Simulation summary

Compound & Space group & System & Theory & Remark & Result \\
\hline
wurtzite zinc oxide & - & Mn dopant on a Zn site (MnZn) & DFT (r2SCAN) & - & local moment on the Mn atom (charge +1, in its PAW sphere) 3.68 μB; local moment on the Mn atom (charge 0, in its PAW sphere) 4.43 μB \\
dissociative attachment process e + COCl₂ → O + CCl₂⁻ in the gas phase & - & - & CCSD(T)//ωB97X-D3(BJ) & not checked against measurements & thermochemical threshold energy at 0 K 5.53 eV \\
gas-phase abstraction from MoO₂Br₂ by atomic hydrogen to form MoO₂Br and HBr & - & - & ωB97X-D3(BJ) & - & Hirshfeld charge on the Mo in the first product 0.83 e; H-Br distance (new bond in the second product) 1.42 Å; H-Br Mayer bond order (new bond in the second product) 0.99 \\
freestanding 2H-phase WTe₂ monolayer with two neighboring Te vacancies in the same Te plane & - & - & hybrid DFT (HSE06) & such values missed their lab check & transition level above valence band (+1/0) 0.11 eV; transition level below conduction band (+1/0) 1.42 eV; transition level relative to the vacuum level (+1/0) -4.89 eV; transition level above valence band (0/-1) 0.87 eV; transition level below conduction band (0/-1) 0.66 eV; transition level relative to the vacuum level (0/-1) -4.13 eV \\
m-phase HfO₂ (P21/c) containing gadolinium at 12.5% and niobium at 12.5% of all cations & - & stress-free, one quasi-random Hf24Gd4Nb4O64 cell & hybrid DFT (HSE06) & - & mean static permittivity (at fixed strain) 19.3; lowest principal static permittivity (at fixed strain) 15.8; middle principal static permittivity (at fixed strain) 19.8; highest principal static permittivity (at fixed strain) 22.3 \\
wurtzite GaN & P63mc & Hf on Ga's site, charge +1, no free-carrier scattering, 1e20 defects/cm³, 300 K, relaxation-time approximation & r2SCAN + T-matrix and Boltzmann transport & this method missed its lab check on dopants that give free carriers; the defect's scattering is probably a little low & phonon frequency (below which 50% of the heat is carried) 2.2 THz; phonon mean free path (below which 50% of the heat is carried) 310 nm \\
pristine anatase TiO₂(101) & - & etch step CHF3(g) → CHF2 (on 1 O and 1 Ti) + F (on 1 Ti) (CHF3 breaking its C-F bond), 1.16 nm² cell & r2SCAN+rVV10 & - & zero-point correction to the activation barrier (from the adsorbed state) -0.05 eV; zero-point correction to the transition-state energy (relative to the separated reactants) -0.03 eV; zero-point correction to the adsorption energy before reaction 0.02 eV; zero-point correction to the reaction energy (from the separated reactants to the product) 0.01 eV \\
Ta & Im-3m & Ag on Ta's site at the coherent twin boundary on (112), after sliding sideways from the ideal structure & PBEsol on r2SCAN geometries & not checked against measurements & segregation energy (on the site nearest the fault plane, negative if bound) -0.042 eV \\